Computed values

When S on Si's site in diamond cubic Si in Fd-3m (net spin 1 μB at charge +1 and 0 μB at charge 0) is calculated with DFT-HSE06 (remark: such barriers missed their lab check, and real ones can be far lower), the non-radiative electron-capture barrier by Marcus theory, starting from charge state +1 is 0.58 eV.
When Hg replacing Zr in monoclinic ZrO2 in P2_1/c, No. 14 (net spin 1 μB at charge -1 and 0 μB at charge -2) is calculated with DFT-r2SCAN (remark: one charge is never the lowest (negative U); the host also self-traps holes; such barriers missed their lab check, and real ones can be far lower), the Marcus-theory energy barrier to hole capture, initial charge -2 is 0.01 eV.
When interstitial H next to interstitial N in monoclinic HfO2 in P21/c (net spin 0 μB at charge +2 and 1 μB at charge +1, in a metastable form at charge +2) is calculated with HISS (remark: one charge is never the lowest (negative U); one vibration describes it poorly; the host also self-traps holes; from an extrapolated curve; such barriers missed their lab check, and real ones can be far lower), the Marcus-theory energy barrier to hole capture, initial charge +1 is 0.15 eV.
We ran HISS on a silicon divacancy in 4H-SiC in P6_3mc, No. 186 (on the quasi-cubic site of Si and the quasi-cubic site of Si, net spin 2 μB at charge 0 and 3 μB at charge -1) (remark: the same atoms are lower as another defect; the spin is unsure; may be a broken-symmetry spin state; other motions may carry the capture; such barriers missed their lab check, and real ones can be far lower) and found that its non-radiative electron-capture barrier by Marcus theory, starting from charge state 0 is 0.54 eV.
When the Sb–vacancy pair in diamond-cubic Ge (net spin 2 μB at charge -1 and 1 μB at charge -2) is calculated with HISS (remark: the spin is unsure; such barriers missed their lab check, and real ones can be far lower), the non-radiative electron-capture barrier by Marcus theory, starting from charge state -1 is 0.21 eV and the Marcus-theory energy barrier to hole capture, initial charge -2 is 0.41 eV.
When Te replacing O in monoclinic Ga2O3 (on the O site with 4 Ga neighbours at a mean 2.01 Å, net spin 0 μB at charge +6 and 1 μB at charge +5, in a metastable form at charge +5) is calculated with HISS (remark: it has rearranged away from the named sites; the same atoms are lower as another defect; one charge is never the lowest (negative U); an unsure charge correction; one vibration describes it poorly; from an extrapolated curve; such barriers missed their lab check, and real ones can be far lower), the non-radiative electron-capture barrier by Marcus theory, starting from charge state +6 is 0.07 eV.
When a vacant N site in Si2N2O in Cmc2_1, No. 36 (net spin 0 μB at charge +1 and 1 μB at charge 0) is calculated with DFT-HSE06 (remark: the same atoms are lower as another defect; such barriers missed their lab check, and real ones can be far lower), the non-radiative electron-capture barrier by Marcus theory, starting from charge state +1 is 0.86 eV, the ΔE_b for hole capture, q = 0 (classical, from potential energy curves along the configuration coordinate) is 0.76 eV and the Marcus-theory energy barrier to hole capture, initial charge 0 is 0.45 eV.
When S on O's site in InGaZnO4 in P2/m (with its cations ordered, on the O site with 1 Ga + 3 In neighbours at a mean 2.15 Å, net spin 1 μB at charge +1 and 0 μB at charge 0, in a metastable form at charge +1) is calculated with DFT-HSE06 (remark: one charge is never the lowest (negative U); from an extrapolated curve; such barriers missed their lab check, and real ones can be far lower), the non-radiative electron-capture barrier by Marcus theory, starting from charge state +1 is 0.79 eV, the ΔE_b for hole capture, q = 0 (classical, from potential energy curves along the configuration coordinate) is 0.02 eV and the Marcus-theory energy barrier to hole capture, initial charge 0 is 0.04 eV.
When Hf replacing Al in α-Al2O3 (net spin 1 μB at charge 0 and 0 μB at charge -1) is calculated with DFT-r2SCAN (remark: one vibration describes it poorly; from an extrapolated curve; such barriers missed their lab check, and real ones can be far lower), the non-radiative electron-capture barrier by Marcus theory, starting from charge state 0 is 0.32 eV.
We ran DFT-HSE06 on Be replacing In in bixbyite In2O3 (on the In site with 6 O neighbours at a mean 2.19 Å, net spin 1 μB at charge 0 and 0 μB at charge -1) (remark: the same atoms are lower as another defect; the carrier changes its orbital on the way; the host also self-traps holes; such barriers missed their lab check, and real ones can be far lower) and found that its Marcus-theory energy barrier to hole capture, initial charge -1 is 0.00 eV.
When Cr replacing Si in α-quartz SiO2 (net spin 2 μB at charge 0 and 3 μB at charge -1) is calculated with DFT-HSE06 (remark: such barriers missed their lab check, and real ones can be far lower), the non-radiative electron-capture barrier by Marcus theory, starting from charge state 0 is 0.36 eV, the ΔE_b for hole capture, q = -1 (classical, from potential energy curves along the configuration coordinate) is 2.03 eV and the Marcus-theory energy barrier to hole capture, initial charge -1 is 1.49 eV.
When the N interstitial in zincite (ZnO) (net spin 0 μB at charge +3 and 1 μB at charge +2) is calculated with DD-r2SCAN (remark: the same atoms are lower as another defect; one charge is never the lowest (negative U); such barriers missed their lab check, and real ones can be far lower), the non-radiative electron-capture barrier by Marcus theory, starting from charge state +3 is 0.10 eV, the ΔE_b for hole capture, q = +2 (classical, from potential energy curves along the configuration coordinate) is 0.05 eV and the Marcus-theory energy barrier to hole capture, initial charge +2 is 0.05 eV.
We ran HISS on Ga replacing P in zinc-blende InP (net spin 2 μB at charge 0 and 1 μB at charge -1) (remark: the spin is unsure; the carrier changes its orbital on the way; such barriers missed their lab check, and real ones can be far lower) and found that its non-radiative electron-capture barrier by Marcus theory, starting from charge state 0 is 0.20 eV and its Marcus-theory energy barrier to hole capture, initial charge -1 is 0.36 eV.
When the Ni interstitial in zinc-blende GaAs in F-43m, No. 216 (net spin 1 μB at charge +1 and 0 μB at charge 0, in a metastable form at charge 0) is calculated with DFT-r2SCAN (remark: other motions may carry the capture; one charge would lose its carrier to a band; the carrier changes its orbital on the way; one vibration describes it poorly; from an extrapolated curve; such barriers missed their lab check, and real ones can be far lower), the non-radiative electron-capture barrier by Marcus theory, starting from charge state +1 is 0.07 eV.
We ran HISS on the Fe interstitial in β-Si3N4 (net spin 3 μB at charge -1 and 2 μB at charge -2, in a metastable form at charge -1) (remark: a lower electronic state was found; the carrier changes its orbital on the way; one vibration describes it poorly; such barriers missed their lab check, and real ones can be far lower) and found that its non-radiative electron-capture barrier by Marcus theory, starting from charge state -1 is 0.00 eV.
When Mg replacing Hf in ordered Hf0.5Zr0.5O2 in Pc, No. 7 (net spin 1 μB at charge -1 and 0 μB at charge -2) is calculated with HISS (remark: one charge is never the lowest (negative U); the host also self-traps holes; such barriers missed their lab check, and real ones can be far lower), the Marcus-theory energy barrier to hole capture, initial charge -2 is 0.00 eV.
We ran DD-r2SCAN on Au replacing Ga in zinc-blende GaP in F-43m, No. 216 (net spin 2 μB at charge 0 and 1 μB at charge -1) (remark: the spin is unsure; such barriers missed their lab check, and real ones can be far lower) and found that its Marcus-theory energy barrier to hole capture, initial charge -1 is 0.43 eV.
We ran DD-r2SCAN on a vacant Hf site in zircon-type HfSiO4 (net spin 2 μB at charge +2 and 1 μB at charge +1, in a metastable form at charge +1) (remark: such barriers missed their lab check, and real ones can be far lower) and found that its Marcus-theory energy barrier to hole capture, initial charge +1 is 0.00 eV.
When Se replacing Si in zinc-blende Si0.5Ge0.5 in F-43m, No. 216 (an ordered alloy, net spin 1 μB at charge +1 and 0 μB at charge 0) is calculated with DFT-HSE06 (remark: such barriers missed their lab check, and real ones can be far lower), the non-radiative electron-capture barrier by Marcus theory, starting from charge state +1 is 0.75 eV.
We ran HISS on Ge replacing N in wurtzite GaN in P6_3mc, No. 186 (net spin 0 μB at charge +5 and 1 μB at charge +4, in a metastable form at charge +4) (remark: it has rearranged away from the named sites; the same atoms are lower as another defect; one charge is never the lowest (negative U); an unsure charge correction; the carrier changes its orbital on the way; such barriers missed their lab check, and real ones can be far lower) and found that its non-radiative electron-capture barrier by Marcus theory, starting from charge state +5 is 0.24 eV, its ΔE_b for hole capture, q = +4 (classical, from potential energy curves along the configuration coordinate) is 0.01 eV and its Marcus-theory energy barrier to hole capture, initial charge +4 is 0.01 eV.
We ran DFT-r2SCAN on Hg on Al's site in wurtzite AlN in P63mc (net spin 1 μB at charge 0 and 0 μB at charge -1) (remark: such barriers missed their lab check, and real ones can be far lower) and found that its Marcus-theory energy barrier to hole capture, initial charge -1 is 0.06 eV.
When Co replacing B in zinc-blende BAs (net spin 2 μB at charge 0 and 3 μB at charge -1) is calculated with DFT-HSE06 (remark: such barriers missed their lab check, and real ones can be far lower), the Marcus-theory energy barrier to hole capture, initial charge -1 is 0.21 eV.